Computed values

Compound & Symmetry & Functional & ΔHf [eV/atom] \\
\hline
intermetallic AuZn₆Ga₁₂ & R3̄ & r2SCAN meta-GGA & 0.03 \\